Calculated properties

Q: What does DFT (LDA) give for the (10-10) surface of wurtzite AlN [P63mc] (10.8 Å film) (remark: doubtful: it includes the strain energy of another functional's geometry)?
A: The surface energy per unit area is 2.4 J m-2.